formula  case  method  net spin magnetization summed over all C sites [electrons]  net spin magnetization summed over all Si sites [electrons]  net spin magnetization summed over all Ti sites [electrons]
4H-SiC  silicon–titanium complex (Si_C–Ti_Si), 4H polytype, charge -1, spin 1/2, on the quasi-cubic site of C and the quasi-cubic site of Si, about Cs symmetry  PBEsol on HSE06 geometries  0.23  0.32  0.44